DFT results

When BaCa2PAs in P4mm is calculated with DFT-PBE, the a-axis lattice constant is 5.040 angstrom and the lattice constant c is 7.222 angstrom. We ran WC on the Pd$_2$GeSi (1 0 0) surface in No. 31 (6.9 Å film) and found that its vacuum work function is 4.6 eV. When an atomically thin sheet of ScTaS$_6$ in No. 6 (1 layer) is calculated with DFT (LDA) (remark: doubtful), the vacuum work function is 4.6 eV. When Hf$_2$TaNbB$_8$ in No. 47 is calculated with DFT-PBEsol, the formation enthalpy is -0.9 eV atom⁻¹. When LaH2F in P6/mmm is calculated with HSE06@PBE, the calculated bandgap energy is 3.3 eV. We ran PET-OMat-S (machine-learned potential) on Ge-site In (In$_{Ge}$) (site 2 of 2) in GeSi$_7$ in No. 6 (1 in 4) and found that its substitutional energy is 1.2 eV. When the zinc blende BAs (1 1 0) surface (16.9 Å film) is calculated with LAK, the VBM depth below vacuum is 5.3 eV. When Si substituting for Sb (site 2 of 2) in Ga3As2Sb in P3m1 (1 in 6) is calculated with PET-MAD-S 1.6 (machine-learned potential), the substitutional energy is 0.5 eV. We ran DFT-PBE on the (0 0 1) facet of low cristobalite (SiO$_2$) (10.7 Å film) and found that its ⟨d$_{NN}$⟩ is 1.600 angstrom, its geometric slab thickness excluding atomic radii is 9.861 angstrom and its shortest interatomic distance is 1.523 angstrom. When La-site K (K$_{La}$) in LaVGe$_3$ in No. 194 (1 in 6) is calculated with WC (remark: doubtful: it includes the strain energy of another functional's geometry), the substitutional energy is 2.4 eV. We ran RPBE on Pb-site Al (Al$_{Pb}$) (site 1 of 2) in Pb$_4$CdSe$_5$ in No. 139 (25% Al) and found that its calculated electronic gap between occupied and empty levels is 0.000 eV. We ran DFT (r2SCAN) on an atomically thin sheet of WMoS$_2$Se$_2$ (remark: doubtful) and found that its VBM depth below vacuum is 6.1 eV. We ran MACE-MPA-0+D3(BJ) (machine-learned potential) on ScInN$_2$ in No. 156 and found that its elastic constant C$_{44}$ is 42.30 GPa, its Poisson's ratio ν$_H$ in the Hill approximation is 0.337, its polycrystalline P-wave velocity is 5.751 km s⁻¹, its transverse wave speed c$_T$ in a polycrystalline solid is 2.855 km s⁻¹ and its θ$_D$^el is 388.3 K. When ThGeTe in I4/mmm is calculated with DFT (r2SCAN), the a-axis lattice constant is 4.227 angstrom and the lattice constant c is 18.43 angstrom. When the (110) surface of AlN in F-43m (7.7 Å film) is calculated with RPBE, the surface energy σ is 2.3 J m-2. We ran PET-OMAD-S (machine-learned potential) on NaAlSSe in No. 160 and found that its polycrystalline shear modulus in the Voigt-Reuss-Hill approximation is 32.92 GPa, its polycrystalline Young's modulus (Hill) is 82.10 GPa, its elastic constant C$_{11}$ is 118.4 GPa, its elastic constant C$_{12}$ is 38.63 GPa, its elastic constant C$_{13}$ is 23.82 GPa and its elastic constant C$_{33}$ is 86.70 GPa.